Computed values

InGe26Te27 [#225], no spin
functional: HSEsol
enthalpy of formation: -0.1 eV atom⁻¹

beta-Mg2P2O7 [#12]
functional: HSE06
enthalpy of formation: -2.7 eV atom⁻¹

B2 ScCd [#221], no spin
functional: r2SCAN
enthalpy of formation: -0.3 eV atom⁻¹

karrooite (MgTi2O5)
functional: r2SCAN
enthalpy of formation: -3.3 eV atom⁻¹
experiment: formation enthalpy -2508.1 kJ/mol (298 K)

Sr2IrO4 [#55]
functional: r2SCAN
enthalpy of formation: -2.1 eV atom⁻¹

Rh2Ir3 [I4/mmm]
functional: r2SCAN
enthalpy of formation: 0.0 eV atom⁻¹

Pb31MnSe32 [#221]
functional: r²SCAN+rVV10
enthalpy of formation: -0.7 eV atom⁻¹

CaLaAlO4 [#63]
functional: HSE06
enthalpy of formation: -3.3 eV atom⁻¹

defect chalcopyrite CdGa2Se4
functional: r2SCAN
enthalpy of formation: -0.7 eV atom⁻¹

CaSn7Nb8O28 [#5]
functional: r²SCANh
enthalpy of formation: -2.4 eV atom⁻¹

Y3Sc [P63/mmc]
functional: r2SCAN
enthalpy of formation: 0.0 eV atom⁻¹

Zn3In2Se6 [#146]
functional: r²SCAN+rVV10
enthalpy of formation: -0.7 eV atom⁻¹

MgNi4O8 [R-3m]
functional: r²SCAN+U
enthalpy of formation: -1.2 eV atom⁻¹

La7Ta8VO8N16 [P1]
functional: HSE06
enthalpy of formation: -2.0 eV atom⁻¹

orthorhombic ZnSiN2
functional: HSE06+D3
enthalpy of formation: -1.0 eV atom⁻¹

CsScO2 [#227]
functional: r2SCAN
enthalpy of formation: -2.8 eV atom⁻¹

Hf2ZnAl3 [#166]
functional: r2SCAN
enthalpy of formation: -0.5 eV atom⁻¹

Mg2RhZn3 [#166]
functional: r²SCAN+rVV10
enthalpy of formation: -0.4 eV atom⁻¹

CdAl2Sb2Te [#156]
functional: r²SCAN+rVV10
enthalpy of formation: -0.3 eV atom⁻¹

La2Pd6B [#225]
functional: r2SCAN
enthalpy of formation: -0.8 eV atom⁻¹

YGa8V7O24 [P-3m1]
functional: r²SCAN+U
enthalpy of formation: -2.4 eV atom⁻¹

ScMg3 [Pm-3m]
functional: r2SCAN
enthalpy of formation: 0.0 eV atom⁻¹

Pb15BeZr16O48 [#44]
functional: r2SCAN
enthalpy of formation: -2.7 eV atom⁻¹

ZnHfO3 [#167]
functional: r2SCAN
enthalpy of formation: -2.9 eV atom⁻¹

cubic ZrO2
functional: r²SCAN+rVV10
enthalpy of formation: -3.8 eV atom⁻¹
experiment: ZrO2 (α, monoclinic, P21/c): formation enthalpy -263.04 kcal/mol (single crystal, 298.15 K)

TbRhGe [Pnma]
functional: r2SCAN
enthalpy of formation: -1.1 eV atom⁻¹

Cs2Mg3SnP4 [Ibam]
functional: r2SCAN
enthalpy of formation: -0.7 eV atom⁻¹

In7AlP8 [F-43m]
functional: r²SCAN+rVV10
enthalpy of formation: -0.4 eV atom⁻¹

Sc5Te2 [#63]
functional: r2SCAN
enthalpy of formation: -0.7 eV atom⁻¹

CNS2F5 [P-1]
functional: r²SCAN+rVV10
enthalpy of formation: -1.1 eV atom⁻¹

Ca2VO3 [C2/m]
functional: HSE06
enthalpy of formation: -2.8 eV atom⁻¹

Al2C [P63/mmc]
functional: r2SCAN
enthalpy of formation: -0.1 eV atom⁻¹